Q: What does PBEsol ΔSCF on r2SCAN+rVV10 geometries give for a V atom (bonded to O and 3 Cl, and to O of the surface) of intact adsorbed VOCl3 on hydroxylated α-cristobalite SiO2(101) (single silanols, 4.9 OH/nm²) (0.61 nm⁻² coverage) (remark: not checked against measurements; less sure, as electrons probably drifted into a level that the hole pulls down; less sure for a transition metal in a compound)?
A: The V 2p3/2 core-level shift relative to V bonded to O and 3 Cl in gas-phase VOCl3 is -0.88 eV.